Computed values

We ran r²SCAN on a Zn atom (bonded to 4 O; 2.70 Å from the defect) (the lower in coupling of 2 such) at interstitial H (charge +1; as a hydroxyl; nearest metals Zn at 2.7 Å, Zn at 2.7 Å, Zn at 2.7 Å, Zn at 3.5 Å and In at 3.8 Å) in underdense amorphous InGaZnO4 of density 5.24 g/cm³ (remark: such values missed their lab check; a learned potential made the glass) and found that its ⁶⁷Zn quadrupole coupling C_Q (eQV_zz/h) is -23.0 MHz and its quadrupolar asymmetry is 0.89.